Calculated properties

Calculations on an aluminum-on-titanium substitution complexed with interstitial hydrogen in rutile TiO₂ (defect charge of 0) with r2SCAN (remark: such values missed their lab check, which had only other elements) yield an initial-state Ti 2p binding-energy shift from the perfect crystal (one atom 2.5 Å from the defect's centre) of -0.06 eV, an initial-state Ti 2p binding-energy shift from the perfect crystal (one atom 2.9 Å from the defect's centre, the lower in value of 2 sorts there) of -0.22 eV, an initial-state Ti 2p binding-energy shift from the perfect crystal (one atom 2.9 Å from the defect's centre, the higher in value of 2 sorts there) of -0.11 eV and an initial-state Ti 2p binding-energy shift from the perfect crystal (one atom 3.7 Å from the defect's centre) of 0.01 eV.